DFT results

Rb2SiAs2 (Ibam), (010) surface by r2SCAN → IP 2.30 eV
Sr0.5Pb0.5HfO3/Ba0.5Pb0.5HfO3 on BiIn0.75Lu0.25O3(001) by a dielectric-dependent hybrid+SOC (remark: this method failed a lab check: barrier for electrons) → conduction band offset (Ba0.5Pb0.5HfO3 relative to Sr0.5Pb0.5HfO3) -0.186 eV
Lu4Mg3O9 (R32, rhombohedral) by r2SCAN → net spin moment 0.00 μ_B/atom
germanium–SiGe (Ge fraction 0.0625) heterointerface, pseudomorphic on Ge(110) by HSE06+SOC → conduction band offset (Si0.9375Ge0.0625 relative to Ge) -0.424 eV, valence band offset (Ge relative to Si0.9375Ge0.0625) 0.515 eV, computed band gap Eg of Ge 0.716 eV, computed band gap Eg of Si0.9375Ge0.0625 0.808 eV
ZnMoN2 (P63mc) by r2SCAN → r²SCAN adhesion energy per unit area on copper (111) 1.66 J/m^2, specific interfacial energy in contact with copper (111) using the r2SCAN functional 2.46 J/m^2, adhesion-to-cohesion ratio for contact with copper (111) at the r²SCAN level 0.53
R-3 CrBr3(0001) on P63/mmc MoSe2(0001) by r2SCAN+rVV10 with HSE06 band edges → valence band offset (CrBr3 relative to MoSe2) -2.01 eV, conduction band offset (CrBr3 relative to MoSe2) -0.409 eV
platinum silicide (101) [Pnma] contact on CdZnTe2 (100) [P-4m2] [zincblende (110)] by r2SCAN+rVV10 with HSE06 band edges (remark: this method failed a lab check: a barrier's change between two metals on one substrate) → Ec − EF at the interface 0.865 eV, EF − Ev at the interface 0.664 eV
rhenium (0001)/Ta-ended ditantalum nitride (10−11) (ε-Fe2N type) interface by r2SCAN+rVV10 → ideal work of separation 5.14 J/m^2, interfacial work of adhesion (bounded above by 2γ of the metal) 5.14 J/m^2, Young contact angle θY 52.9 deg, interfacial spacing d 1.74 Å